Calculated properties

gas-phase SnCl$_{2}$ + CH$_{3}$C(O)OH ⟶ Sn(CH$_{3}$C(O)O)Cl + HCl / r2SCAN-D4//ωB97X-D3(BJ) (remark: the same calculation in ωB97M-V missed its lab check on activation energies) / enthalpy of activation at 298 K (singlet pathway, from separated reactants) -8.6 kJ/mol
the gas-phase protolysis MoCl4F + HF → MoCl3F2 + HCl / CCSD(T)//ωB97X-D3(BJ) (remark: the same calculation in ωB97M-V missed its lab check on activation energies; its basis overbinds saddles with such heavy atoms, so the barrier is probably too low) / enthalpy barrier at 298 K with respect to the free reactants on the doublet potential energy surface 16.8 kJ/mol
gas-phase formation of V(OOH)Cl$_{3}$ and HCl from VCl$_{4}$ and H$_{2}$O$_{2}$ by protonolysis / PW6B95-D3(BJ)//ωB97X-D3(BJ) (remark: the same calculation in ωB97M-V missed its lab check on activation energies) / enthalpy barrier at 298 K with respect to the free reactants on the doublet potential energy surface 18.6 kJ/mol
gas-phase insertion reaction of SiCl$_{2}$ with W(CH$_{3}$)$_{6}$ giving W(SiCl$_{2}$CH$_{3}$)(CH$_{3}$)$_{5}$ / ωB97M-V//ωB97X-D3(BJ) (ωB97X-V for some structures) (remark: this method missed its lab check on activation energies) / enthalpy of activation at 298 K (singlet pathway, from separated reactants) -8.2 kJ/mol
the gas-phase protolysis NbF5 + CH3CH2OH → Nb(CH3CH2O)F4 + HF / ωB97M-V//ωB97X-D3(BJ) (remark: this method missed its lab check on activation energies; the saddle lies below the separated products) / enthalpy of activation at 298 K (singlet pathway, from separated reactants) -8.6 kJ/mol
addition WOF$_{4}$(g) + H$_{2}$S(g) → W(OH)(SH)F$_{4}$(g) / r2SCAN-D4//ωB97X-D3(BJ) (remark: not checked against measurements) / enthalpy of activation at 298 K (singlet pathway, from separated reactants) 84.4 kJ/mol
oxidative addition reaction RhH(PF$_{3}$)$_{3}$ + HCl → RhH$_{2}$Cl(PF$_{3}$)$_{3}$ in the gas phase / ωB97M-V//ωB97X-D3(BJ) (remark: this method missed its lab check on activation energies) / enthalpy of activation at 298 K (singlet pathway, from separated reactants) 19.3 kJ/mol
gas-phase formation of Ta(CH$_{3}$S)(CH$_{3}$)$_{2}$Cl$_{2}$ and CH$_{4}$ from Ta(CH$_{3}$)$_{3}$Cl$_{2}$ and CH$_{3}$SH by protonolysis / r2SCAN-D4//ωB97X-D3(BJ) (remark: the same calculation in ωB97M-V missed its lab check on activation energies) / enthalpy of activation at 298 K (singlet pathway, from separated reactants) 44.4 kJ/mol
gas-phase formation of Co(OOH)(CO)$_{3}$ and CH$_{3}$CHCH$_{2}$ from Co(CH$_{2}$CHCH$_{2}$)(CO)$_{3}$ and H$_{2}$O$_{2}$ by protonolysis / PBE0-D3(BJ)//ωB97X-D3(BJ) (remark: the same calculation in ωB97M-V missed its lab check on activation energies) / ΔH‡ (298 K, triplet path, vs. separated reactants) 94.7 kJ/mol
ligand redistribution RuOF$_{4}$(g) + SiH$_{2}$I$_{2}$(g) → RuOF$_{3}$I(g) + SiH$_{2}$FI(g) / ωB97M-V//ωB97X-D3(BJ) (remark: not checked against measurements) / enthalpy of activation at 298 K (singlet pathway, from separated reactants) 22.7 kJ/mol
the gas-phase protolysis Rh(EtCp)(cod) + HCl → Rh(cod)Cl + EtCpH, EtCpH: 1-ethylcyclopentadiene, cod: 1,5-cyclooctadiene / PW6B95-D3(BJ)//ωB97X-D3(BJ) (remark: the same calculation in ωB97M-V missed its lab check on activation energies; the saddle lies below the separated products) / enthalpy of activation at 298 K (singlet pathway, from separated reactants) 62.2 kJ/mol
gas-phase reaction RuF5 + H2O2 → Ru(OOH)F4 + HF / CCSD(T)//ωB97X-D3(BJ) (ωB97X-V for some structures) (remark: the same calculation in ωB97M-V missed its lab check on activation energies; its basis overbinds saddles with such heavy atoms, so the barrier is probably too low) / enthalpy of activation at 298 K relative to the separated reactants on the quartet path -9.8 kJ/mol